First-principles data

clean rhodium (111) surface, tetrakis(dimethylamido)hafnium adsorbed, 0.99 nm² periodic slab model | r2SCAN+rVV10 (remark: crowded by its periodic images; r2SCAN+rVV10's magnetism here may be an artefact) | minimum interatomic distance between Hf of the adsorbed molecule and Rh of the substrate surface 2.77 Å | minimum interatomic distance between N of the adsorbed molecule and Rh of the substrate surface 2.17 Å | maximum fractional increase in the molecule's Hf-N bond length upon adsorption 5 % | net Bader charge of the adsorbed molecule 0.26 e